YbAl2 in Fd-3m
functional: PBEsol
heat of formation: -0.45 eV atom⁻¹

α-diplatinum silicide
functional: HSE06
heat of formation: -0.85 eV atom⁻¹
expt.: formation enthalpy -213.4 kJ/mol